Calculated properties

r2SCAN+rVV10 predicts that RhTeI (C2/m) has a calculated layer band gap of 1.23 eV, a calculated layer least direct gap of 1.35 eV and a calculated layer band gap with spin-orbit coupling of 1.09 eV. r2SCAN+rVV10 gives Ge3S2Cl2 (C2/m) a calculated layer band gap of 1.81 eV and a calculated layer least direct gap of 2.08 eV. HSE06 predicts that MgPSe2S (C2/m) has a calculated layer band gap of 3.27 eV. r2SCAN+rVV10 gives Sc2Se3 (R-3m) a calculated layer band gap of 1.78 eV and a calculated layer least direct gap of 2.28 eV. HSE06 predicts that CaAu2GeS4 (I222) has a calculated layer band gap of 3.02 eV. HSE06 predicts that AlSe2 (C2/m) has a calculated layer band gap of 1.85 eV. r2SCAN+rVV10 predicts that CaBiF6 (C2/m) has a calculated layer band gap of 0.39 eV, a calculated layer least direct gap within one spin of 2.81 eV and a calculated layer band gap with spin-orbit coupling of 0.39 eV. HSE06 predicts that Ca2PoI2 (P-3m1) has a calculated layer band gap of 3.15 eV. HSE06 predicts that MnH10C8O12 (P-1) has a calculated layer band gap of 4.08 eV. HSE06 predicts that KHgCoCl6 (C2) has a calculated layer band gap of 2.53 eV. HSE06 predicts that ZrSe2Br2 (C2/m) has a calculated layer band gap of 2.32 eV. HSE06 predicts that zirconium nitride iodide (R-3m) has a calculated layer band gap of 1.53 eV.